Computed values

r²SCAN+rVV10 gives a MgCdTe2(110) slab [#122] (top layer MgCdTe2, then MgCdTe2) a surface energy of 0.42 J m-2.
r²SCAN+rVV10 gives a PbC2O4·2H2O(100) slab [#62] (top layer 2 O, then PbH2) a displacement of surface oxygen atoms away from the middle of the slab of -0.43 angstrom.